Simulation summary

Q: What does r2SCAN give for an O atom (bonded to 1 In and 2 Ga; 3.07 Å from the defect) (the lower in coupling of 2 such) at an O vacancy (charge 0; the missing O was bonded to 1 Ga and 2 Zn; nearest metals Ga at 1.4 Å, Zn at 1.8 Å, Ga at 2.9 Å, Zn at 3.1 Å and Ga at 3.8 Å) in low-density a-InGaZnO4 model with ρ = 5.53 g·cm⁻³ (remark: such values missed their lab check; a learned potential made the glass)?
A: The ¹⁷O QCC (C_Q) is 5.04 MHz and the electric-field-gradient (EFG) asymmetry η is 0.40.